LDA predicts that a (100) slab of ordered Mo0.5W0.5Si2 (space group No. 65) (t_film = 4.5 Å) has an average DOS within approximately ±0.2 eV of the Fermi level of 0.753 states/eV per atom.
revPBE+D3(BJ) gives In2CO (space group No. 156) an average DOS within approximately ±0.2 eV of the Fermi level of 0.198 states/eV per atom.
GGA-PBE predicts that rocksalt yttrium bismuthide (space group No. 225) has an average DOS within approximately ±0.2 eV of the Fermi level of 0.150 states/eV per atom and a mean Fermi velocity ⟨vF⟩ of 7.423 10⁵ m/s.
GGA-PBEsol predicts that a (100) slab of WNb (space group No. 65) (t_film = 8.0 Å) has an average DOS within approximately ±0.2 eV of the Fermi level of 0.998 states/eV per atom.
LDA gives a two-dimensional structure of PtZrS2Te2 (space group No. 6) (2L) an average DOS within approximately ±0.2 eV of the Fermi level of 0.281 states/eV per atom.
r²SCAN predicts that PtHfGe2 (space group No. 31) has an average DOS within approximately ±0.2 eV of the Fermi level of 0.357 states/eV per atom.
GGA-PBE gives the (010) surface of TiTaAl4 (space group Amm2) (3.9 Å film) an average DOS within approximately ±0.2 eV of the Fermi level of 0.663 states/eV per atom.
PW91 gives ordered W0.5Mo0.5 (space group No. 47) an average DOS within approximately ±0.2 eV of the Fermi level of 0.528 states/eV per atom.